Q: What does r²SCAN+rVV10 give for Pb1 S7 Ta2 (P21/m)?
A: The calculated E_gap is 0.00 eV.

Q: What does DFT-r2SCAN give for O5 Sc1 Sr4 (P-3m1)?
A: The magnetization M is 0.00 Bohr magnetons per atom.

Q: What does DFT-PBEsol give for Cr3 Ga1 (Pm-3n)?
A: The magnetization M is 0.00 Bohr magnetons per atom.

Task: estimate the r²SCAN+rVV10 result for Cu3 P2 V1 (P-4m2).
Answer: magnetization M 0.32 Bohr magnetons per atom

Task: estimate the DFT-r2SCAN result for the Al1 Co5 Si2 (041) surface (Pbam).
Answer: vacuum work function 4.76 eV

Q: What does DFT-r2SCAN give for Cu2 O5 Zr2 (P-1)?
A: The maximum on-site magnetic moment is 0.60 μB, the saturation magnetisation μ_0M_s is 0.03 T, the magnitude of the spin polarisation P at the Fermi energy is 5 % and the energy by which FM order is favored over the best competing order is -13 meV per magnetic atom.

Q: What does r²SCAN+rVV10 give for As1 F1 Zr1 (P1)?
A: The cell volume per atom is 17.4 Å³/atom.

Q: What does DFT-r2SCAN give for P2 S6 Zr1 (P42/m)?
A: The calculated E_gap is 1.90 eV.

Task: estimate the DFT-r2SCAN result for Ge1 Nb7 (P4/mmm).
Answer: formation energy from the elements -0.01 eV/atom

Q: What does DFT-r2SCAN give for Ir1 O6 Y1 Zr1 (P321)?
A: The cell volume per atom is 12.7 Å³/atom.

Task: estimate the DFT-r2SCAN result for F9 Mn1 Ti2 (P-3m1).
Answer: mean discharge potential against lithium with a lower cut-off of 1.5 V 1.84 V, gravimetric Li capacity (1.5 V lower cut-off) 500 mAh/g and volume expansion on discharge to 1.5 V vs. Li metal -6 %

Q: What does DFT-HSE06 give for Ba2 Bi1 Co1 O6 (I4/mmm)?
A: The calculated minimum direct band gap is 1.31 eV.

Q: What does r²SCAN+U give for Ba4 Mo2 O12 Tc1 (R-3m)?
A: The formation energy from the elements is -2.65 eV/atom.

Task: estimate the DFT-r2SCAN result for the NaAgSn2F10·2H2O (001) surface (P1).
Answer: surface energy γ 0.11 J/m2

Q: What does r²SCAN+U+rVV10 give for Mo2 O6 Sn1 (P21/c)?
A: The cell volume per atom is 11.7 Å³/atom.

Task: estimate the DFT-r2SCAN result for Ca1 O5 Sc2 Sr1 (Pnma).
Answer: formation energy from the elements -3.51 eV/atom